Task: estimate the r2SCAN+U result for monoclinic VOF (vanadium(III) oxyfluoride) in P2$_1$.
Answer: bulk elastic modulus 164 GPa

Q: What does r²SCAN give for cubic Hg1 Pd1 Sn1 in F$\bar{4}$3m?
A: The bulk elastic modulus is 75 GPa.

Q: What does r²SCAN give for NaAuF2 in R-3m?
A: The bulk elastic modulus is 47 GPa.

Q: What does r2SCAN+rVV10 give for hexagonal As4 Mo1 Si2 in P6$_3$/mmc?
A: The bulk elastic modulus is 49 GPa.